First-principles data

GeO (Pca21), Ga on Ge's site / HSE06 (remark: further charges may be stable) / transition level above valence band (0/-1) 0.86 eV / transition level below conduction band (0/-1) 1.86 eV
W, rhenium–vacancy pair moving on the tungsten sublattice / r2SCAN (remark: The final single points moved r2SCAN's barrier by +0.27 eV, so it depends on the k-points, or on which electronic state a run finds) / migration barrier (in all three dimensions) 2.02 eV / top of the highest hop in which the guest moves 2.02 eV / activation energy of diffusion 5.49 eV / vacancy formation energy 3.67 eV / solute-vacancy binding energy (positive if they attract) 0.20 eV [experiment: W (Im-3m): activation energy of diffusion 141 kcal/mol, or 6.11 eV (for Re, approximate value)]